{"formula": "B1 Ga1 P2", "sg": "P4̄m2", "case": "uniaxial strain ∥ [001]: +1%", "xc": "DFT-r2SCAN", "lattice constant a [Å]": 3.480, "length of lattice vector c [Å]": 5.195, "crystal density [g/cc]": 3.761, "mean nearest-neighbour distance [Å]": 2.116, "distance from gallium to the closest atom in its first coordination shell [Å]": 2.299, "maximum first-shell Ga–neighbour separation r_max [Å]": 2.299}
{"formula": "Pt1 S2 Se2 Sn1", "sg": "C2/m", "case": "uniaxial strain ∥ [001]: +1.6%", "xc": "r2SCAN+D3(BJ)", "lattice constant a [Å]": 13.24, "b lattice parameter [Å]": 3.660, "length of lattice vector c [Å]": 6.447, "crystal density [g/cc]": 6.356, "mean nearest-neighbour distance [Å]": 2.483, "distance from sulfur to the closest atom in its first coordination shell [Å]": 2.415}
{"formula": "DyIrSi3", "sg": "I4mm", "xc": "DFT-PBEsol", "lattice constant a [Å]": 4.137, "length of lattice vector c [Å]": 9.798, "crystal density [g/cc]": 8.692, "mean nearest-neighbour distance [Å]": 2.474}
{"formula": "I1 N3 Rb2", "sg": "P4/mbm", "xc": "DFT-r2SCAN", "lattice constant a [Å]": 6.290, "length of lattice vector c [Å]": 8.061, "crystal density [g/cc]": 3.539, "mean nearest-neighbour distance [Å]": 2.257, "average nearest-neighbor distance around Rb (CN = 4) [Å]": 3.108}
{"formula": "Cu1 Ge1 N1 O1", "sg": "Pmc2₁", "xc": "DFT-r2SCAN", "lattice constant a [Å]": 3.065, "b lattice parameter [Å]": 6.744, "length of lattice vector c [Å]": 5.100, "crystal density [g/cc]": 5.234, "mean nearest-neighbour distance [Å]": 1.807, "average nearest-neighbor distance around Cu (CN = 2) [Å]": 1.885}
{"formula": "Sb1 Sc1 Se3", "sg": "P2₁/m", "case": "uniaxial strain ∥ [100]: +2%", "xc": "r2SCAN+D3(BJ)", "lattice constant a [Å]": 7.136, "b lattice parameter [Å]": 3.871, "length of lattice vector c [Å]": 9.561, "crystal density [g/cc]": 5.076, "mean nearest-neighbour distance [Å]": 2.677, "distance from scandium to the closest atom in its first coordination shell [Å]": 2.698}
{"formula": "Mg1 N1 S1 Sc1", "sg": "P4/mmm", "xc": "DFT-r2SCAN", "lattice constant a [Å]": 3.351, "length of lattice vector c [Å]": 5.108, "crystal density [g/cc]": 3.338, "mean nearest-neighbour distance [Å]": 2.370}
{"formula": "A15 V3Ir", "sg": "Pm-3n", "case": "+1.2% biaxial strain in the (111) plane", "measured": "unstrained V3Ir (A15, Pm-3n): a = 4.79 Å", "xc": "DFT-r2SCAN", "lattice constant a [Å]": 4.777, "crystal density [g/cc]": 10.51, "mean nearest-neighbour distance [Å]": 2.455, "distance from vanadium to the closest atom in its first coordination shell [Å]": 2.389, "maximum first-shell V–neighbour separation r_max [Å]": 2.948, "(111) out-of-plane strain [%]": -1.063}
{"formula": "Ba1 Ca2 O1 P2 Sr1", "sg": "I4mm", "xc": "DFT-HSE06", "lattice constant a [Å]": 4.600, "length of lattice vector c [Å]": 16.29, "crystal density [g/cc]": 3.692, "mean nearest-neighbour distance [Å]": 2.667, "distance from phosphorus to the closest atom in its first coordination shell [Å]": 3.086, "maximum first-shell P–neighbour separation r_max [Å]": 3.355}
{"formula": "CdHgZn2Se4", "sg": "P-42m", "xc": "DFT-HSE06", "lattice constant a [Å]": 5.901, "length of lattice vector c [Å]": 5.981, "crystal density [g/cc]": 6.055, "mean nearest-neighbour distance [Å]": 2.529, "distance from cadmium to the closest atom in its first coordination shell [Å]": 2.643, "maximum first-shell Cd–neighbour separation r_max [Å]": 2.643}
{"formula": "silver gallium telluride", "sg": "I4̄2d", "measured": "a = 6.3 Å (chalcopyrite, 300 K), density 6.08 g/cm³ (chalcopyrite, 298 K)", "xc": "DFT-r2SCAN", "lattice constant a [Å]": 6.364, "length of lattice vector c [Å]": 12.13, "crystal density [g/cc]": 5.852, "mean nearest-neighbour distance [Å]": 2.679}
{"formula": "Mg1 O4 Sn1 Zn1", "sg": "Imma", "xc": "DFT-r2SCAN", "lattice constant a [Å]": 6.007, "b lattice parameter [Å]": 6.220, "length of lattice vector c [Å]": 8.586, "crystal density [g/cc]": 5.639, "mean nearest-neighbour distance [Å]": 2.015, "average nearest-neighbor distance around Sn (CN = 6) [Å]": 2.074}
{"formula": "Au6 Hg2 Pt3 Zn1", "sg": "Cmm2", "case": "under biaxial strain of +2% in the (100) plane", "xc": "DFT-r2SCAN", "lattice constant a [Å]": 3.976, "b lattice parameter [Å]": 12.64, "length of lattice vector c [Å]": 8.298, "crystal density [g/cc]": 17.79, "mean nearest-neighbour distance [Å]": 2.771, "distance from mercury to the closest atom in its first coordination shell [Å]": 2.831}
{"formula": "Ba2 Ge1 Sn1", "sg": "Amm2", "case": "under biaxial strain of +0.75% in the (001) plane", "xc": "DFT-r2SCAN", "lattice constant a [Å]": 4.548, "b lattice parameter [Å]": 5.294, "length of lattice vector c [Å]": 12.28, "crystal density [g/cc]": 5.235, "mean nearest-neighbour distance [Å]": 3.204, "distance from germanium to the closest atom in its first coordination shell [Å]": 2.834}
{"formula": "Cd1 S1 Se1 Zn1", "sg": "R3m", "case": "uniaxial strain ∥ [0001]: -3%", "xc": "DFT-r2SCAN", "lattice constant a [Å]": 4.086, "length of lattice vector c [Å]": 19.70, "crystal density [g/cc]": 5.051, "mean nearest-neighbour distance [Å]": 2.443, "distance from selenium to the closest atom in its first coordination shell [Å]": 2.416, "maximum first-shell Se–neighbour separation r_max [Å]": 2.582}
{"formula": "In3 N7 Sc4", "sg": "R3̄m", "xc": "DFT-r2SCAN", "lattice constant a [Å]": 3.233, "length of lattice vector c [Å]": 55.22, "crystal density [g/cc]": 6.201, "mean nearest-neighbour distance [Å]": 2.276}